1. β-PbF2(111), reaction Pb(HCOO)* + F* → Pb vacancy + PbF(HCOO)(g) at a top Pb atom (originally bonded to 7 F), 1.35 nm² cell: r2SCAN+rVV10 (remark: not checked against measurements; may include a rearrangement of the surface; the vacancy's form may be peculiar to r2SCAN+rVV10) desorption energy of the etch product 2.63 eV
2. cleavage of the Al–N bond by aqueous F⁻ in the AlF2(H2O)-NHAl(OH)2(H2O) cluster model of AlN, 3 additional explicit water molecules, 1 M etchant, pathway in which the metal first binds the incoming group: ωB97M-V/SMD//B3LYP-D4 (remark: this method missed its lab check; the metal has fewer neighbors than in many solids, so may react far more easily than its film; the metal may hold too few waters; ωB97M-V's barriers on metals are below measured ones; forms with a further bridge, which can be much lower, were left out) gas-phase electronic part of the Gibbs energy barrier at 25 °C 7.8 kJ/mol, continuum solvation part of the Gibbs energy barrier at 25 °C 53.0 kJ/mol, zero-point part of the Gibbs energy barrier at 25 °C -7.9 kJ/mol, thermal enthalpy part of the Gibbs energy barrier at 25 °C 1.2 kJ/mol, entropic (-TΔS) part of the Gibbs energy barrier at 25 °C -4.4 kJ/mol
3. Au (space group Fm-3m), Bi_Au: r2SCAN Bader charge of Bi 0.79 e, magnetic moment of Bi 0 μB, relaxation volume 11.4 Å³, shortest Bi-Au distance 3.00 Å
4. loss of one H atom from adsorbed CH3OH to the Ru(0001) surface, leaving CH2OH* and H*, at a PF3 precoverage of 2.9 per nm², supercell area of 1.02 nm²: harmonic transition-state theory on RPBE//rev-vdW-DF2 (remark: any barrier to entering the layer is left out) log10 of the reaction probability per collision from the gas (300 °C, if the layer doesn't block it) -10.1
5. wurtzite AlN (space group P6_3mc), C_N–S_N, charge +1, spin 1/2, about Cs symmetry, nucleus: Al with 3 N at 1.85 to 1.86 Å and 1 S at 2.21 Å, 3.15 Å from the atom with the most spin: HSE06 quadrupole coupling eQVzz/h of ²⁷Al 12.5 MHz, field-gradient asymmetry η 0.38, net spin on the atom (in its Voronoi cell) 0.001 electrons, net s spin on the atom (in its PAW sphere) 0.001 electrons
6. reaction H2* → 2 H* on Ni-terminated δ-Ni2Si(100) (axes b < a < c) precovered with 5.7 Cl per nm², supercell area of 1.05 nm²: harmonic transition-state theory on RPBE//rev-vdW-DF2 (remark: the barrier may be too high, as the path starts above the reactants' lowest state) log10 of the forward rate constant in s⁻¹ (200 °C) 8.7, log10 of the forward rate constant in s⁻¹ (300 °C) 9.4, log10 of the forward rate constant in s⁻¹ (400 °C) 9.9, log10 of the backward rate constant in s⁻¹ (300 °C, per site at unit coverages) 9.2, log10 of the reaction probability per collision from the gas (300 °C, if the layer doesn't block it) -3.2
7. Cu-for-Ni substitution at the NiAl(110)‖bilayer-graphene coincidence interface, 1.04 nm² per solute atom, 9:20 coincidence of surface unit cells, 30° in-plane rotation, strain in graphene of 0.8% and -1.2%: rev-vdW-DF2 (remark: not checked against measurements; an idealized interface, with no sites tried inside the graphene) segregation energy from a substitutional site in bulk NiAl (negative if bound) (most stable site) -0.38 eV
8. amorphous In-Ga-Zn oxide (In:Ga:Zn = 2:3:1), Ga atom (bonded to 4 O; 3.70 Å from the defect) at interstitial H (charge +1; as a hydroxyl; nearest metals Ga at 2.5 Å, In at 2.7 Å, In at 2.9 Å, Zn at 3.1 Å and Ga at 3.1 Å): r2SCAN (remark: not checked against measurements; a learned potential made the glass; without the cell's charged background, about 0.2 eV higher per unit of positive charge; with the core hole its sign may differ) initial-state Ga 1s binding-energy shift (relative to its element's mean in the defect-free film) -0.15 eV, initial-state Ga 1s binding-energy shift (relative to the same atom without the defect) 0.05 eV
9. H-passivated Si0.5Ge0.5(100)-2×1 surface with one H atom per dimer atom, band of the skeletal bend at N bonded to two C and Hf (mixed with the skeletal bend at Hf bonded to three N and Si; 3 modes per cell) at the reacting site after the step Si-H* + Hf(NEtMe)4 → Si-Hf(NEtMe)3* + HNEtMe, 1.2 nm² surface cell: r2SCAN+rVV10 (remark: one random arrangement of the alloy; the product may have lower forms) harmonic wavenumber (intensity-weighted mean) 424 cm-1, harmonic wavenumber with D in place of H 381 cm-1
10. the reaction CO* → C* + O* on Al-terminated NiAl(100): harmonic transition-state theory on RPBE//rev-vdW-DF2 log10 of the forward rate constant in s⁻¹ (200 °C) 8.1, log10 of the forward rate constant in s⁻¹ (300 °C) 9.0, log10 of the forward rate constant in s⁻¹ (400 °C) 9.6, log10 of the backward rate constant in s⁻¹ (300 °C, per site at unit coverages) -6.6, log10 of the reaction probability per collision from the gas (300 °C) 0.0
11. 4H-SiC, Cl_C–V_Si, hk configuration, C(h) and Si(k) sites, total magnetic moment 2 μ_B for q = +1 and 1 μ_B for q = 0: HISS (remark: the spin is unsure; from an extrapolated curve; such barriers missed their lab check, and real ones can be far lower) classical capture barrier from the configuration-coordinate curves (electron capture at charge +1) 1.14 eV, classical capture barrier from the configuration-coordinate curves (hole capture at charge 0) 1.52 eV
12. aqueous cleavage of the Si-Si bond of SiH(OSiH3)2-SiH3 (a cluster model of silicon's native oxide) by acid hydrolysis with H3O⁺, 3 extra explicit H2O, [etchant] = 1 M, direct route, no adduct: ωB97M-V/SMD//B3LYP-D4 (remark: this method missed its lab check; probably too high, as the hydronium must stay beside the bond) electronic energy of the reactant complex relative to the separated reactants -27.6 kJ/mol, electronic energy of the transition state relative to the separated reactants (Si-O forms, Si-Si breaks and 2 H transfers) 92.0 kJ/mol, electronic energy of the product complex relative to the separated reactants -139.9 kJ/mol
13. bixbyite In2O3, Hf_In–F_i, charge 0, on the In site with 6 O at 2.13 to 2.23 Å, atom: F with 1 Hf at 2.10 Å, 2 In at 2.21 to 2.27 Å and 6 O at 2.35 to 2.69 Å, part of the defect: PBEsol ΔSCF on r2SCAN geometries (remark: such values missed their lab check, which had only other elements) core-level F 1s binding-energy shift (relative to F on O's site at charge +1) -1.03 eV
14. amorphous SiO2 with an orthorhombic Hf0.5Zr0.5O2(100) overlayer, Si atom (bonded to 4 O at 1.56 to 1.69 Å; 2.9 Å from the defect's centre; 1.0 Å into the amorphous SiO2 from the interface) at an O vacancy with added Cl (charge +1; 0.1 Å into the amorphous SiO2 from the interface) in a stack: PBEsol ΔSCF on HSE06 geometries (remark: atoms' shifts narrowly missed their lab check; one small model of the interface; the alloy is an ordered stand-in; the frozen core made Si's shifts 12% too large in test molecules) core-level Si 2p binding-energy shift (relative to the same atom without the defect) 0.49 eV, initial-state part of the Si 2p shift (relative to the same atom without the defect) 0.45 eV, final-state (screening) part of the Si 2p shift (relative to the same atom without the defect) 0.04 eV
15. TaN (space group P-62m), migration of the Cr interstitial: r2SCAN (remark: not checked against measurements; may not be converged with the cell's size; a lower path may be missing) solution energy at the highest saddle (against bulk Cr) 9.28 eV
16. HfO2(-111) (monoclinic, hydroxylated, 2.3 terminal OH + 2.3 bridging OH + 2.3 H2O per nm²), F atom (bonded to C; one of 6 alike) of intact adsorbed hexafluoroacetylacetone (enol), surface concentration Γ = 0.76 nm⁻²: HSE06 ΔSCF on r2SCAN+rVV10 geometries (remark: not checked against measurements; at best metastable, as a reacted form is lower; a bond of the surface opens) core-level F 1s binding-energy shift (relative to F bonded to C in gaseous Hhfac, a mean over 6 such atoms) -1.82 eV
17. α-cristobalite SiO2(101) with 4.9 single silanols per nm², band of the O-H stretch of weakly hydrogen-bonded OH bonded to Al and Si (one mode per cell) at the reacting site before the step Al-O-H* + HfCl4 → Al-O-HfCl3* + HCl (earlier: AlMe3 monomer binds at O-H and loses Me as CH4, then H2O replaces the grafted group's Me with OH, releasing CH4 (twice)), 1.6 nm² cell: PBEsol mean length of the stretching bonds 0.997 Å
18. beta-Si3N4 (space group P6_3/m), Al_Si–V_N, N sublattice position coordinated by 3 Si atoms, mean separation 1.73 Å, total spin magnetization 1 μB (charge state +1), 0 μB (charge state 0): HISS (remark: one charge is never the lowest (negative U); this method missed its lab check) transition level above valence band (+1/0) 1.12 eV, transition level below conduction band (+1/0) 5.51 eV
19. surface reaction CH3CH2I_ads → CH2CH2I_ads + H_ads on Rh(111) with 9.9 × 10¹⁴ cm⁻² of preadsorbed F, supercell area of 1.01 nm²: optB88-vdW//rev-vdW-DF2 (remark: the same calculation in rev-vdW-DF2 missed its lab check on clean surfaces' barriers; the barrier may be too high, as the path starts above the reactants' lowest state) activation barrier from the adsorbed reactant 1.05 eV, reverse activation barrier from the separately adsorbed products 0.45 eV, energy of the transition state less that on the clean surface, both relative to the gas 0.44 eV
20. the aqueous cleavage of the Si-N bond of SiF3-NHSiH3 (a cluster model of silicon nitride) by F⁻, 6 further explicit waters, etchant at 1 mol/L, associative path: ωB97M-V/SMD//B3LYP-D4 (remark: this method missed its lab check) electronic energy of the third intermediate relative to the separated reactants (adduct) -80.4 kJ/mol, electronic energy of the fourth transition state relative to the separated reactants (2 H transfers) -76.4 kJ/mol, electronic energy of the fourth intermediate relative to the separated reactants (adduct) -136.8 kJ/mol, electronic energy of the fifth transition state relative to the separated reactants (Si-N breaks) -102.8 kJ/mol, electronic energy of the product complex relative to the separated reactants -113.5 kJ/mol
21. Ga-Zn-O in the amorphous phase (Ga:Zn at. ratio 5:1), Ga atom (bonded to 4 O at 1.83 to 1.98 Å), quenched, defect-free, sample ID 8: HSE06 on r2SCAN geometries (remark: such values missed their lab check; a learned potential made the glass) quadrupole coupling C_Q of ⁷¹Ga -26.9 MHz
22. bare (111)-oriented iridium surface, ordered monolayer of the thiol C11H24OS (R-SH → RS* + ½ H2, R = 11-hydroxyundecyl), areal density 4.49 nm⁻², 2-molecule supercell: r2SCAN+rVV10 on rev-vdW-DF2 geometries (remark: not checked against measurements) work function of the uncoated surface 5.64 eV
23. the product complex of the gas-phase ligand exchange MoH2Cp2 + SiCl4 → MoHCp2Cl + SiHCl3, singlet: ωB97X-D3(BJ) Mo-H distance (bond that the reaction breaks) 3.67 Å, Mo-H Mayer bond order (bond that the reaction breaks) 0.00, Si-Cl distance (bond that the reaction breaks) 3.82 Å, Si-Cl Mayer bond order (bond that the reaction breaks) 0.00, Mo-Cl distance (bond that the reaction forms) 2.46 Å, Mo-Cl Mayer bond order (bond that the reaction forms) 0.80
24. short-circuited Re/wz-ZnO/Re heterostructure with all layers (0001)-oriented, 8 cation planes thick, hcp Re strained to fit the film, single domain: RPBE on r2SCAN+rVV10 geometries (remark: the same calculation in r2SCAN+rVV10 missed its lab check; an interface reacted; a band edge is near the Fermi level in r2SCAN+rVV10, so carriers may spill into the film; includes any change in the interface's bonding) change in the electron barrier on polarization switching (pointing away from the electrode minus toward it) -0.77 eV
25. NH2NH adsorbed on Mo(110) precovered with 7.1 CO per nm², 1.12 nm² cell: optB88-vdW//rev-vdW-DF2 (remark: the same calculation in rev-vdW-DF2 missed its lab check on clean surfaces) formation energy (against NH3(g) and H2(g)) -0.67 eV, change in adsorption energy from the clean surface (positive if weaker) -0.27 eV
26. rutile GeO2 (space group P4_2/mnm), Ru_Ge, spin state with total moment 2 μB for defect charge 0 and 1 μB for defect charge -1: HSE06 transition level above valence band (0/-1) 2.91 eV, transition level below conduction band (0/-1) 0.87 eV
27. A-La2O3, Zr_La–H_i, charge 0, on the O site with 4 La at 2.37 to 2.45 Å, atom: O with 1 Zr at 2.20 Å and 5 La at 2.62 to 3.24 Å, 2.2 Å from the defect: HSE06 ΔSCF on r2SCAN geometries (remark: such values missed their lab check) core-level O 1s binding-energy shift (relative to the same site in the perfect crystal) 0.46 eV, core-level O 1s binding-energy shift (relative to the mean over O's sites in the perfect crystal) 0.20 eV
28. aluminum (100) (clean starting surface, added fluorine coverage 3.1 nm⁻²), recoil ejection of AlF from the surface, AlF kicked as a unit along the outward surface normal, shared ligands included, 7 Al-Al and 1 F-Al surface bonds, Al 3.82 Å below the topmost atom, 1.27 nm² supercell, T = 0 K, one 5.907 eV recoil trajectory, fragment taken as the kicked atoms with whatever ligands clung to them, less any lost: r2SCAN molecular dynamics greatest force pulling the departing fragment back 2.60 eV/Å, rise of the departing fragment at the greatest force 1.01 Å
29. reduced-density amorphous InGaZnO4 (ρ = 4.75 g cm⁻³), O atom (neighbours Ga at 1.84 Å (which has 4 O), In at 2.17 Å (6 O), In at 2.19 Å (3 O); 2.91 Å from the defect) at an O vacancy holding one H (charge 0; as H on metal; the missing O was bonded to 2 In and 1 Zn; nearest metals In at 2.1 Å, Zn at 2.2 Å, In at 2.4 Å, Ga at 3.1 Å and Ga at 3.8 Å): LAK on r2SCAN geometries (remark: not checked against measurements; a learned potential made the glass; it may ionize in a larger cell; this form is never the stable one in HSE06) isotropic ¹⁷O hyperfine coupling -120 MHz, principal ¹⁷O hyperfine value (smallest in size) -112 MHz, principal ¹⁷O hyperfine value (middle in size) -113 MHz, principal ¹⁷O hyperfine value (largest in size) -135 MHz
30. monoclinic ZrO2 (space group P21/c), S on O's site, charge +3, spin 1/2, on the O site with 3 Zr at a mean 2.09 Å, about C1 symmetry, nucleus: S with 1 O at 1.64 Å and 4 Zr at 2.52 to 3.09 Å, part of the defect and with the most spin: DD-PBE0 on HSE06 geometries (remark: this charge is never the stable one) net spin on the atom (in its Voronoi cell) 0.531 electrons
31. amorphous In-Ga oxide (In:Ga = 1:1), Ga atom (bonded to 4 O; 3.17 Å from the defect) at an O vacancy (charge +2; the missing O was bonded to 2 In and 2 Ga; nearest metals Ga at 2.0 Å, Ga at 2.1 Å, In at 2.4 Å, In at 2.5 Å and Ga at 3.2 Å): r2SCAN (remark: such values missed their lab check; a learned potential made the glass) quadrupole coupling C_Q of ⁷¹Ga 12.6 MHz, field-gradient asymmetry η 0.53
32. Ga-Zn-O in the amorphous phase (Ga:Zn at. ratio 1:1), O atom (bonded to 1 Ga and 3 Zn; to 3 Zn without the defect; 3.10 Å from the defect) at an O vacancy holding two H (charge +2; as one H on metal and a hydroxyl; the missing O was bonded to 2 Ga and 1 Zn; nearest metals Zn at 1.7 Å, Ga at 1.8 Å, Ga at 3.0 Å, Ga at 3.1 Å and Ga at 3.6 Å): LAK on r2SCAN geometries (remark: such values missed their lab check; a learned potential made the glass; includes a lasting rearrangement of the glass) quadrupole coupling C_Q of ¹⁷O -2.39 MHz